compound; symmetry; case; method; remark; result; observed
tungsten (W); -; -; DFT (PBEsol); -; "density of states N(E) averaged over approximately EF ± 0.2 eV 0.462 states/eV per atom; average Fermi velocity 8.237 10⁵ m/s; modulus of rigidity (Hill average) 156.9 GPa; modulus of elasticity (Hill average) 405.1 GPa; elastic tensor component C11 547.0 GPa; elastic tensor component C12 211.2 GPa"; shear modulus 150 GPa (soft), Young's modulus 390 GPa, C11 522.4 GPa (bcc, 298 K), C12 205 GPa (bcc)
tetragonal Pb2CGe; P-4m2; -; DFT (PBE); -; lowest Γ-point phonon frequency excluding acoustic modes (imaginary reported as negative) 40.88 cm^-1; -
tetragonal CaZrO2I2; P4mm; -; PBE+D3(BJ); -; "a-axis lattice constant 3.806 Å; cell length c 9.098 Å; volumetric mass density 5.255 g/cm³; mean nearest-neighbor separation 2.522 Å; min. Ca–1NN distance 2.362 Å; maximum distance from Ca to its first-shell neighbors 2.362 Å"; -
cubic ruthenium silicide RuSi2; Fm-3m; on the lattice of CoSi2; PET-OMat-S (machine-learned potential); without LO-TO splitting; highest phonon wavenumber at q = 0 (without LO–TO splitting) 396 cm^-1; -
HfSn2SSe5; -; nanosheet, -1.5% biaxial strain in its plane; DFT (PBEsol); -; "mean nearest-neighbor separation 2.629 Å; separation of the outermost nuclei along the surface normal 3.326 Å; min. S–1NN distance 2.495 Å; maximum distance from S to its first-shell neighbors 2.690 Å"; -
monoclinic Ga5AlP4As2; Cm; -3% biaxial strain in the (100) plane; DFT (PBEsol); -; calculated VBM–CBM gap 1.01 eV; -
orthorhombic ordered Hf0.375Ti0.625Si; Pmm2; -; WC; -; density of states N(E) averaged over approximately EF ± 0.4 eV 0.534 states/eV per atom; -
Rb2TaCl6; Fm-3m; -; DFT (PBE); -; volume per atom 30.5 Å^3/atom; -
cubic cesium hexachlorogermanate (Cs2GeCl6); Fm-3m; -; r2SCAN+rVV10; doubtful: it includes the strain energy of another functional's geometry; heat of formation -1.73 eV per atom; formation enthalpy -1451 kJ/mol (single crystal, 298 K)
orthorhombic SrNiOTe; Cmcm; at 4 GPa; DFT (PBE); doubtful: the average over energy may be far from the value at the Fermi level itself, and can even change the other way; density of states N(E) averaged over approximately EF ± 0.2 eV 0.417 states/eV per atom; -
pyrochlore La2Hf2O7; Fd-3m; -; DFT (PBEsol); doubtful; effective mass of electrons 1.91 m0; -
rhombohedral intermetallic TaMo; R-3m; +3% biaxial strain in the (0001) plane; EAM (force field); -; volume per atom 17.3 Å^3/atom; -
NiAs-type cobalt(II) sulfide; -; -; rSCAN; -; "density of states N(E) averaged over approximately EF ± 0.2 eV 0.610 states/eV per atom; average Fermi velocity 3.548 10⁵ m/s"; -
2H-tin disulfide; P-3m1; +1% uniaxial strain along [1-100], other dimensions held; GW (G0W0@PBE); -; calculated VBM–CBM gap 2.01 eV; unstrained SnS2 (2H, P-3m1): band gap 2.2 eV (indirect)
monoclinic barium aluminum zirconium oxide BaAl2ZrO6; P21/m; on the lattice of BaAl2TiO6; HSE03; -; calculated VBM–CBM gap 3.51 eV; -
ReO3-type tungsten trioxide; -; +1% uniaxial strain along [001]; GW (G0W0@LDA); -; calculated minimum direct band gap 2.301 eV; unstrained WO3 (P21/c): smallest direct gap 3.5 eV (direct optical gap, photoelectrochemical)